Calculated properties

## a-InGaZnO4 at a low density of 5.53 g/cm³, O atom (bonded to 1 In, 1 Ga and 2 Zn; 3.05 Å from the defect) at interstitial H (charge +1; as a hydroxyl; nearest metals Ga at 2.5 Å, In at 2.7 Å, In at 2.7 Å, In at 2.8 Å and Zn at 3.1 Å)
r²SCAN results
remark: not checked against measurements; a learned potential made the glass; without the cell's charged background, about 0.2 eV higher per unit of positive charge; with the core hole its sign may differ
initial-state O 1s core-level binding energy shift relative to the O average in the defect-free film: 0.61 eV
O 1s binding energy shift without final-state effects, relative to the same atom in the absence of the defect: 0.12 eV